Simulation summary

RPBE//rev-vdW-DF2 predicts that SiH3SiH2SiH2 adsorbed on the Si-terminated (110) face of Mo3Si after preadsorption of 3.0 CO species per nm² (surface cell area 1.35 nm²) (remark: the same calculation in rev-vdW-DF2 missed its lab check on clean surfaces) has an E_f (vs. SiH4(g), H2(g)) of -0.70 eV.

r2SCAN+rVV10 predicts that ZnO (wurtzite), Co content 16.7% of cation sites (unstressed, one Zn40Co8O48 SQS, uniform polarity inversion across the flat-layer hexagonal state) (remark: a structure has almost no gap, so the k-mesh may be too coarse; an electronic state is unsure) has a calculated energy gap (at the transition state) of 0.1 eV.

HSE06 ΔSCF on r2SCAN+rVV10 geometries gives a C atom (bonded to 3 H and C; C-C 1.52 Å) of intact adsorbed Hf(NEtMe)4 on F-terminated α-cristobalite SiO2(101) (4.9 F/nm²) (at a coverage of 0.61/nm²) (remark: not checked against measurements) a C 1s XPS chemical shift with respect to C bonded to 3 H and one C in gaseous tetrakis(ethylmethylamido)hafnium of 0.98 eV.

BEEF-vdW on rev-vdW-DF2 geometries predicts that an ordered monolayer of the phosphonic acid C6H2F5O3P (R-PO(OH)2 → RPO3H* + ½ H2, R = pentafluorophenyl) on Mo(110) (clean surface) (4.09 molecules/nm², 2 per cell) (remark: this kind of calculation missed its lab check; such changes were mostly too negative) has a work function shift ΔΦ on coating of -0.59 eV.